1. Hf2MoPd [Fm-3m]: DFT (PBEsol) formation energy -0.4 eV per atom
2. ordered GaAlTe2.5Se0.5 [Cm]: DFT-LDA formation energy -0.4 eV per atom
3. Li2InO2F [P-3m1]: LAK formation energy -2.4 eV per atom
4. TiRuGa [P-62m]: r2SCAN meta-GGA formation energy -0.6 eV per atom
5. LiMnBr4 [I-4]: DFT (PBEsol) formation energy -1.0 eV per atom
6. IrAsO4 [I41md]: vdW-DF-C09 (remark: doubtful: it includes the strain energy of another functional's geometry) formation energy -1.0 eV per atom
7. Hf3TiN3 [R3m]: DFT (PBEsol) formation energy -1.6 eV per atom
8. In3P2As [Cm]: rVV10 (remark: doubtful: it includes the strain energy of another functional's geometry) formation energy -0.2 eV per atom
9. Ga2Al2N3As [Cmm2]: PET-OMat-S (machine-learned potential) formation energy -0.5 eV per atom
10. Mg2NBr [R-3m]: DFT (PBEsol) formation energy -1.1 eV per atom
11. sodium bismuth titanate [C2/m]: HSE06 hybrid DFT formation energy -2.5 eV per atom
12. Sc4NbTe4 [C2/m]: DFT-LDA (remark: doubtful: it includes the strain energy of another functional's geometry) formation energy -0.9 eV per atom